DFT results

crystal; space group; case; functional; remark; result
MgRu2O6; P-31m; -; r²SCAN; -; "√⟨u_c²⟩ of Mg at 298 K 0.080 Å; r.m.s. amplitude of thermal vibration of Mg transverse to the c-axis at T = 298 K 0.084 Å; √⟨u_c²⟩ of Ru at 298 K 0.070 Å; r.m.s. amplitude of thermal vibration of Ru transverse to the c-axis at T = 298 K 0.064 Å; √⟨u_c²⟩ of O at 298 K 0.082 Å; r.m.s. amplitude of thermal vibration of O transverse to the c-axis at T = 298 K 0.076 Å"
rammelsbergite (NiAs2); Pnnm; -; r²SCAN; -; "superconducting Tc for a Coulomb pseudopotential of 0.10 0.00 K; superconducting Tc for a Coulomb pseudopotential of 0.16 0.00 K"
Cd(C2H6OS)2(SCN)2; P-1; -; HSE06; -; "high-frequency dielectric constant ε∞ 2.79; index of refraction (n) 1.67; optical anisotropy Δn 0.204; reflectance in the transparent region below the gap 0.063; optical polarizability 28.7 Å³ per formula unit"
alpha-quartz beryllium fluoride; P3121; electrons in the conduction band; HSE06 + SOC; -; "(S²σ/τ)_max at T = 300 K 3.4 ×10¹⁰ W/(m K² s); (S²σ/τ)_max at T = 600 K 9.5 ×10¹⁰ W/(m K² s); (S²σ/τ)_max at T = 900 K 17 ×10¹⁰ W/(m K² s)"
HfCuSiAs; P4/nmm; -; r²SCAN; without LO-TO splitting; ω_max(Γ) 321 1/cm
Ba5Y8Mn4O21; I4/m; -; r2SCAN+U; -; "phonon free energy at 50 K 51 meV atom⁻¹; phonon free energy at 100 K 49 meV atom⁻¹; phonon free energy at 200 K 37 meV atom⁻¹; phonon free energy at 298 K 16 meV atom⁻¹; phonon free energy at 600 K -87 meV atom⁻¹; phonon free energy at 1000 K -280 meV atom⁻¹"
bismuth oxyfluoride (BiOF); Pnma; -; r2SCAN+rVV10; -; specific isochoric heat capacity cv at T = 298 K 0.269 kJ/(kg K)
Sr4Sn4O11; P1; electrons; r2SCAN + SOC; -; "(S²σ/τ)_max at T = 300 K 14 ×10¹⁰ W/(m K² s); (S²σ/τ)_max at T = 600 K 31 ×10¹⁰ W/(m K² s); (S²σ/τ)_max at T = 900 K 39 ×10¹⁰ W/(m K² s)"